Calculated properties

- Pd5B2 (space group C2/c, #15): r2SCAN meta-GGA spin polarization of the current (negative for minority spin) 0.0 %, smallest unscreened plasma frequency for any polarisation direction 3.80 eV, maximum plasma frequency over all directions 4.41 eV, ρλ figure of merit 15.5 10⁻¹⁶ Ω m², product of bulk resistivity and mean free path along the most favourable axis 14.2 10⁻¹⁶ Ω m², ρλ along the worst axis 18.9 10⁻¹⁶ Ω m²
- Y2O2S (space group P63/mmc, #194): r2SCAN meta-GGA calculated minimum vertical gap between the valence and conduction bands 3.51 eV
- Sr2HgAs2 (space group Cmc21): r2SCAN+rVV10 calculated Kane energy EP of the lowest direct interband transition 1.09 eV
- Cd2PoSe (space group Pmn21, #31): r2SCAN meta-GGA volume 33 Å3/atom
- RbK2P (space group Fm-3m), temperature: 600, doping: 21: r2SCAN meta-GGA best-axis power factor S²σ at optimal electron doping at 600 K for a relaxation time of 10 fs 5.0 μW/(cm K²), hole conductivity effective mass at p = 10²¹ cm⁻³ and 600 K 2.49 m₀, p-type Fermi surface complexity factor Nv*K* (10²¹ cm⁻³, 600 K) 4.8, maximum p-type power factor along the best axis at 600 K (τ = 10 fs) 68.6 μW/(cm K²)
- AlGa2KF6 (space group Fm-3m, #225): r2SCAN meta-GGA mass density 3.41 g/cm^3, formation energy ΔEcp relative to the most competing phases 256 meV/atom, atomisation energy per atom 4.26 eV atom⁻¹
- Ca2Nb2O7 (space group Cc): r2SCAN meta-GGA (remark: without LO-TO splitting) highest phonon wavenumber at q = 0 (without LO–TO splitting) 887 cm⁻¹
- K2AuNbO4 (space group Amm2): r2SCAN meta-GGA mass density 5.61 g/cm^3, formation energy ΔEcp relative to the most competing phases 13 meV/atom, atomisation energy per atom 4.96 eV atom⁻¹